First-principles data

1. cubic K3VSe4 in I-43m, cubic: GGA-PBE energy of formation -1.03 eV per atom